| Compound | Symmetry | System | Method | Result |
|---|---|---|---|---|
| cesium vanadium oxide (CsV3O8) | P2_1/m | - | DFT-HSE06 | computed bandgap 3.45 eV |
| CuAuZn5 intermetallic | Imma | - | DFT-r2SCAN | R at λ = 450 nm 69 %; R at λ = 550 nm 71 %; R at λ = 633 nm 68 %; R at λ = 650 nm 69 % |
| Ti5TaRu6 intermetallic | Immm | - | DFT-r2SCAN | electric field gradient Vzz at Ta -0.33 ×10²¹ V/m²; EFG asymmetry parameter η at the Ta site 0.70; Ta NQCC (absolute value) 25.5 MHz; highest NQR transition frequency for Ta 5.19 MHz |
| C6H16Br4Cu2N2 | P2_1/c | - | DFT-HSE06 | computed bandgap 4.00 eV |
| Ru2RhGa3 intermetallic | P4/mmm | 99Ru Mössbauer spectrum | DFT-r2SCAN | δ(Ru) relative to metallic Ru -0.60 mm/s; eQV_zz(Ru) 0.07 mm/s; electric field gradient Vzz at Ru 0.85 ×10²¹ V/m²; EFG asymmetry parameter η at the Ru site 0.00 |
| C24H24Cl6Sb | P-1 | - | r2SCAN+rVV10 | DOS(EF) 0.045 per eV per atom |
| MgIrCuGa | F-43m | - | DFT-r2SCAN | elastic tensor component C11 159 GPa; elastic tensor component C12 147 GPa; elastic tensor component C44 87.5 GPa |
| α-Bi(SeO3)Cl | - | - | DFT-HSE06 | computed minimum vertical gap between the valence and conduction bands 4.85 eV; computed fundamental gap including spin–orbit effects 4.07 eV; computed minimum direct band gap with spin-orbit coupling 4.10 eV |